DFT results

Formula & System & Theory & Remark & Result \\
\hline
clean NiAl(110) & Cl atom (bonded to Al and Ni of the surface) of reacted PCl3 (split into P (on Al and Ni) and 3 × Cl (on Al and Ni)), surface concentration Γ = 1.08 nm⁻² & r2SCAN+rVV10 & other products may be lower & distance from adsorbate Cl to the bonded surface Al atom 2.28 Å; distance from adsorbate Cl to the bonded surface Ni atom 2.42 Å; height h above the top non-H atom of the adsorbate-free slab 1.9 Å \\
uncovered (111) face of aluminum & Cl atom (bonded to Al of the surface) of reacted SiCl4 (split into Cl3Si (on Al) and Cl (on Al)), surface concentration Γ = 0.91 nm⁻² & r2SCAN+rVV10 & other products may be lower & distance from adsorbate Cl to the bonded surface Al atom 2.19 Å; height h above the top non-H atom of the adsorbate-free slab 2.6 Å \\